First-principles data

chalcopyrite AgAlSe2 [I-42d] | r2SCAN meta-GGA | lattice constant a 5.999 Å | c lattice constant 10.92 Å; vs expt.: a = 5.968, c = 10.77 Å (chalcopyrite, 298 K)
MgHgZn₆S₄Te₄ [Pm] | r2SCAN meta-GGA (remark: doubtful: it includes the strain energy of another functional's geometry) | E_form -0.67 eV/atom
KAuS₃ [C2/c], Cs_K defect, 1 in 6 | r2SCAN meta-GGA | substitutional energy -0.16 eV
Sb₂SeS₂, two-dimensional (2D) nanosheet | GGA-PBEsol | EA 4.37 eV
V2Ir3Al [P4/mmm], (110) surface, 3.9 Å film | r²SCAN+SOC | D(E) averaged from about 0.2 eV below to about 0.2 eV above E_F 1.058 states/eV per atom
ScCo₄Sn₂Ge₄ [I-42m] | GGA-PBEsol | D(E) averaged from about 0.4 eV below to about 0.4 eV above E_F 0.543 states/eV per atom
AgCuIn2Se2Te2 [C2] | HSE06 hybrid DFT | lattice constant a 8.702 Å | unit-cell edge length b 12.27 Å | c lattice constant 6.168 Å | ρ 5.759 g/cm³ | average distance from each atom to its closest neighbor 2.579 Å | β (conventional cell) 134.5 °
Cd₃HgZn₆S₁₀ [Pm] | HSE06 hybrid DFT (remark: doubtful: it includes the strain energy of another functional's geometry) | ΔH_mix relative to Hg₂Zn₃S₅ (R3m) and Cd₂Zn₃S₅ (R3m) -0.350 meV per atom
hexagonal InGaO₃, Lu_In defect, 1 in 6 | r²SCAN+D3(BJ) | substitutional energy -4.78 eV
ScInAl₆N₈ [P3m1], V_N× defect (site 4 of 8), 48-atom cell | r2SCAN meta-GGA (remark: doubtful: the moment doesn't fit the electron count, so bands are partly filled on this k-mesh) | calculated widest gap in the density of states around E_F 1.905 eV | calculated electronic gap between occupied and empty levels 0.000 eV
PbInGaO₄ [Imma] | SCAN (remark: doubtful: it includes the strain energy of another functional's geometry) | ΔH_mix relative to PbIn₂O₄ (Fd-3m) and PbGa₂O₄ (Fd-3m) -21.01 meV per atom
CdGa₂GeO₆ [C2/c], (001) facet, 7.9 Å film | HSE06 hybrid DFT | calculated E_g 2.63 eV
Hf3S2SeTe3 [P31m], sheet, 3 layers | r²SCAN+D3(BJ) (remark: doubtful: the gap is so narrow that the bands may be crossed or inverted) | calculated minimum vertical band gap 0.865 eV
Mg₂ScCu [I4/mmm], (100) facet, 11.1 Å film | GGA-PBEsol | surface energy per unit area 1.12 J m-2
TaMoS₂Te₂, Sc_Ta defect in a sheet, 1 in 6 | rev-vdW-DF2 (remark: doubtful) | electron work function 4.96 eV
Ni3In [P63/mmc], V substituting for Ni, 1 in 18 | GGA-PBEsol | substitutional energy -0.10 eV
Mg2Sc2Pd5Pt7 [I-42m] | MACE-MPA-0 (machine-learned potential) | isotropic shear modulus μ (Hill approximation) 61.92 GPa | Young's modulus E in the Hill approximation 163.5 GPa | ω_max(Γ) of the simulation cell 248.2 cm^-1 | ΔH_mix relative to MgScPd₆ (P4/mmm) and MgScPt₆ (P4/mmm) -12.57 meV per atom | Poisson's ratio (Voigt–Reuss–Hill average) 0.320 | longitudinal wave speed c_L in a polycrystal 4.209 km s⁻¹
V₂IrC [R3m], (11-20) facet, 4.2 Å film | r2SCAN meta-GGA | surface energy per unit area 3.28 J m-2
Y₂Ge₃N₄O₃ [P-42₁m], (100) facet, 11.7 Å film | DFT-LDA | EA 3.57 eV
ThRu₄P₁₂ [Im-3], P_Ru× defect, 34-atom cell, from the pure elements | optB86b-vdW (remark: doubtful: it includes the strain energy of another functional's geometry) | energy of formation 4.53 eV
ZrGaAl₂ [I4/mmm], V_Al× defect, 36-atom cell | GGA-PBEsol | D(E) averaged from about 0.4 eV below to about 0.4 eV above E_F 0.408 states/eV per atom
PdAu₃In [Cmcm] | MACE-MPA-0 (machine-learned potential) | isotropic shear modulus μ (Hill approximation) 22.99 GPa | Young's modulus E in the Hill approximation 64.68 GPa | Poisson's ratio (Voigt–Reuss–Hill average) 0.406 | longitudinal wave speed c_L in a polycrystal 3.132 km s⁻¹ | shear sound speed (polycrystalline) 1.243 km s⁻¹ | Debye characteristic temperature from elastic data 159.6 K
Si [P2₁/m], (010) facet, 5.8 Å film, hydrogen-capped | GGA-PBEsol | EA 3.04 eV
Y2Ir4RhB4 [Fmmm], neutral Ir vacancy (site 2 of 2), 33-atom cell, from the pure elements | MACE-MPA-0 (machine-learned potential) | energy of formation 2.91 eV